| compound | space group | functional | result |
|---|---|---|---|
| CCrGaNb | #164 | r2SCAN | mean Bader charge (Nb) 1.24 e; mean Bader charge (Cr) 1.07 e; mean Bader charge (Ga) -0.58 e; mean Bader charge (C) -1.73 e |
| Li2TlCoO4 | I-42m | r2SCAN+U | mean Bader charge (Li) 0.89 e; mean Bader charge (Tl) 1.46 e; mean Bader charge (Co) 1.63 e; mean Bader charge (O) -1.22 e |
| lomonosovite (Na5O13PSi2Ti2) | - | r2SCAN | mean Bader charge (Na) 0.89 e; mean Bader charge (Ti) 2.39 e; mean Bader charge (Si) 3.32 e; mean Bader charge (P) 3.86 e; mean Bader charge (O) -1.52 e |
| O13P3V3Zn | #11 | r2SCAN+U | mean Bader charge (Zn) 1.46 e; mean Bader charge (V) 2.02 e; mean Bader charge (P) 3.88 e; mean Bader charge (O) -1.48 e |
| perovskite cesium calcium hydride | #221 | r2SCAN | mean Bader charge (Cs) 0.75 e; mean Bader charge (Ca) 1.52 e; mean Bader charge (H) -0.76 e |
| Fe4MnNb | #216 | r2SCAN | mean Bader charge (Nb) 0.99 e; mean Bader charge (Mn) 0.38 e; mean Bader charge (Fe) -0.34 e |
| Cr2Cu5O10 | #2 | r2SCAN+U | mean Bader charge (Cu) 1.20 e; mean Bader charge (Cr) 2.11 e; mean Bader charge (O) -1.02 e |
| C22H24N2NiO8 | P-1 | r2SCAN+rVV10 | mean Bader charge (N) -1.32 e; mean Bader charge (H) 0.27 e; mean Bader charge (Ni) 1.34 e; mean Bader charge (C) 0.23 e; mean Bader charge (O) -1.27 e |